trigonal Y₃GeTe₂ (P-3m1, #164) | hybrid DFT (HSE06) | density of states within about 0.2 eV of the Fermi level: 0.285 states/eV per atom
Sr₄Ca₃, (110) slab, slab thickness ca. 10 Å, Miller indices {110} in the underlying cubic lattice, Y substitution at the outermost Ca positions | hybrid DFT (HSE06) | density of states within about 0.2 eV of the Fermi level: 1.357 states/eV per atom
W₅Ag, (010) slab, slab thickness ca. 14 Å, Miller indices {100} in the underlying cubic lattice, Re substitution at the outermost W positions | hybrid DFT (HSE06) | density of states within about 0.2 eV of the Fermi level: 0.641 states/eV per atom
Fe2CoPd3 (P4/mmm), (110) surface, 7.5 Å film | DFT (r2SCAN) | density of states within about 0.2 eV of the Fermi level: 0.804 states/eV per atom | spin polarisation near the Fermi level: -64.61 % | largest spin moment on one atom: 3.417 μB